HSE06 predicts that Al8P5As3 (space group Amm2) (Amm2 order with 38% unlike pairs) has a calculated minimum direct band gap of 2.108 eV.

EAM (force field) predicts that Zr2Co2Ni (space group Immm) (-1.6% biaxial strain in the (001) plane) has a strain energy per atom of 5.426 meV atom⁻¹ and a direction-averaged in-plane stress σ_ip (positive for tension) of -3.724 GPa.

r²SCAN gives NbCo2Pb (space group Fm-3m) a density of 11.35 g/cm^3, a mean nearest-neighbor separation of 2.708 angstrom, a cell length a of 6.254 angstrom and an average nearest-neighbor distance at the 8-coordinate Pb site of 2.708 angstrom.

GW (G₀W₀@r2SCAN) predicts that HgAlGaSe2Te2 (space group C2) has a calculated minimum direct band gap of 2.077 eV.